Simulation summary

2H-MoS₂:As (P63/mmc, [As] = 7.7×10²⁰ cm⁻³, 2.08% of S sites) (bulk layered crystal, periodic array of neutral dopants, at the undoped r2SCAN+rVV10 lattice, no spin-orbit coupling) was studied in r2SCAN on r2SCAN+rVV10 geometries (remark: the same calculation in HSE06 missed its lab check), where its computed ΔEg (undoped host, same hole density, jellium background) equals 0.009 eV, its m*_opt (undoped host + jellium, same hole concentration) equals 0.861 m_e and its unscreened intraband plasma energy ħω_p of the undoped host cell charged with an equal number of holes in jellium equals 1.11 eV.
Within LDA, rutile TiO2 with 2 Nd for Ti and 1 O vacancy in 12 formula units (lowest arrangement found, stress-free, space group P1, the ideal rutile cell's axes a ≤ b, single domain at 0 K and fixed strain) (remark: the same calculation in r2SCAN+rVV10 missed its lab check; the rutile cell is partly reconstructed; the rutile cell can't hold a distortion that may lower it; the cell is polar, so this may be a frozen ferroelectric's response; undoped rutile TiO2 comes out much too soft) is found to have a smallest principal component of the static permittivity tensor of 32.2, a middle eigenvalue of the static dielectric tensor of 49.0 and a largest principal static dielectric constant of 56.0.
A Zn atom (bonded to 4 O; 2.65 Å from the defect) at interstitial H (charge +1; as a hydroxyl; nearest metals Ga at 2.5 Å, Zn at 2.7 Å, Zn at 2.7 Å, In at 2.8 Å and Zn at 2.8 Å) in non-crystalline InGaZnO₄ formed by cooling at 3 kelvin per picosecond was studied in HSE06 on r2SCAN geometries (remark: such values missed their lab check; a learned potential made the glass), where its ⁶⁷Zn NMR quadrupolar coupling parameter C_Q equals -25.0 MHz.
an added Bi atom in a-SiO₂ (charge 0, mean over cells) was studied in r²SCAN (remark: a learned potential made the glass), where its Bader net charge qB of Bi at the initial site of the migration path equals 0.12 e, its N↑ − N↓ in the initial state of migration equals 3 μ_B, its nearest-neighbour distance of Bi in the initial state of migration equals 3.42 angstrom and its E_strain(IS) of the amorphous host, migration equals 0.03 eV.